DFT results

InGaZnO4 (amorphous, low density, 5.24 g/cm³), O atom (bonded to 2 In and 1 Ga; to 2 In, 1 Ga and 1 Zn without the defect; 2.97 Å from the defect) at interstitial H (charge -1; as H on metal; nearest metals Zn at 1.8 Å, In at 1.9 Å, Zn at 2.7 Å, Ga at 2.7 Å and In at 2.8 Å)
functional: r²SCAN
remark: such values missed their lab check; a learned potential made the glass; usually not the lowest form at this charge; includes a lasting rearrangement of the glass
¹⁷O quadrupolar coupling constant C_Q: 2.56 MHz
ηQ: 0.55